Ti2RuIr2Ge2 (R3m) was studied in r2SCAN, where its shear modulus of elasticity equals 102 GPa and its Young's modulus (Y) equals 265 GPa.

GaIn₅Zn₆As₆Te₆ (Pmm2, orthorhombic) was studied in r²SCAN+rVV10, where its shear modulus of elasticity equals 28 GPa and its Young's modulus (Y) equals 71 GPa.

the nickel gallium germanide Ni₃Ga₂Ge (P6/mmm, hexagonal) was studied in r2SCAN, where its shear modulus of elasticity equals 69 GPa and its Young's modulus (Y) equals 179 GPa.

1T-TiTe₂ (P3̄m1, trigonal) was studied in r²SCAN+rVV10, where its shear modulus of elasticity equals 20 GPa and its Young's modulus (Y) equals 50 GPa.

the copper rhenium chloride Cu₂ReCl₆ (R3̄, rhombohedral) was studied in r²SCAN+rVV10, where its shear modulus of elasticity equals 12 GPa and its Young's modulus (Y) equals 30 GPa.

Within r2SCAN, ScZrMnAl3 (P63mc) is found to have a shear modulus of elasticity of 82 GPa and a Young's modulus (Y) of 194 GPa.

Within r2SCAN, the strontium gold oxide Sr₅Au₂O₇ (C2/m, monoclinic) is found to have a shear modulus of elasticity of 40 GPa and a Young's modulus (Y) of 105 GPa.

Cu₅SeS₂ (Cmc2₁, orthorhombic) was studied in r2SCAN, where its shear modulus of elasticity equals 18 GPa and its Young's modulus (Y) equals 49 GPa.

Within r²SCAN+rVV10, the ruthenium tungsten selenide RuW₂Se₄ (P1̄, triclinic) is found to have a shear modulus of elasticity of 35 GPa and a Young's modulus (Y) of 88 GPa.

ZnPdO3 (R-3) was studied in r2SCAN, where its shear modulus of elasticity equals 51 GPa and its Young's modulus (Y) equals 140 GPa.

Within r²SCAN+rVV10, the indium niobium oxide InNbO₃ (P4mm, tetragonal) is found to have a shear modulus of elasticity of 34 GPa and a Young's modulus (Y) of 84 GPa.

Tl₃AsS₃ (R3m, rhombohedral) was studied in r²SCAN+rVV10, where its shear modulus of elasticity equals 10 GPa and its Young's modulus (Y) equals 26 GPa.

Sc5Bi4Te (I4/m) was studied in r²SCAN+rVV10, where its shear modulus of elasticity equals 39 GPa and its Young's modulus (Y) equals 99 GPa.

Within r2SCAN, Ca₄Ba₃H₁₂Cl₂ (P6̄, hexagonal) is found to have a shear modulus of elasticity of 24 GPa and a Young's modulus (Y) of 60 GPa.

Pt4Sc3InO14 (R-3m) was studied in r2SCAN, where its shear modulus of elasticity equals 113 GPa and its Young's modulus (Y) equals 290 GPa.

Within r2SCAN, RbAg₂Au₃ intermetallic (P6/mmm, hexagonal) is found to have a shear modulus of elasticity of 25 GPa and a Young's modulus (Y) of 67 GPa.

Ac3Si6N11 (Pmmn) was studied in r2SCAN, where its shear modulus of elasticity equals 107 GPa and its Young's modulus (Y) equals 265 GPa.

In experiments on BaB2O4 (β, R3), the Young's modulus is 30 GPa. In experiments on BaB2O4 (phase not stated), the shear modulus is 11 GPa. BaB2O4 (Aea2) was studied in r²SCAN+rVV10, where its shear modulus of elasticity equals 30 GPa and its Young's modulus (Y) equals 79 GPa.

Within r2SCAN, LaIr2Al9 (I41/amd) is found to have a shear modulus of elasticity of 61 GPa and a Young's modulus (Y) of 156 GPa.

DyOF (P4/nmm, tetragonal) was studied in r2SCAN, where its shear modulus of elasticity equals 60 GPa and its Young's modulus (Y) equals 159 GPa.

Zn₂Mg₂Ba₂B₃As₄N₃ (P1̄, triclinic) was studied in r2SCAN, where its shear modulus of elasticity equals 37 GPa and its Young's modulus (Y) equals 90 GPa.

Within r2SCAN, CaGdPt₂ intermetallic (P4/mmm, tetragonal) is found to have a shear modulus of elasticity of 36 GPa and a Young's modulus (Y) of 95 GPa.

Bi₅As₁₁O₂₃ (P1, triclinic) was studied in r²SCAN+rVV10, where its shear modulus of elasticity equals 21 GPa and its Young's modulus (Y) equals 50 GPa.

W₃Ni₄Pt₂ intermetallic (Cmcm, orthorhombic) was studied in r2SCAN, where its shear modulus of elasticity equals 105 GPa and its Young's modulus (Y) equals 280 GPa.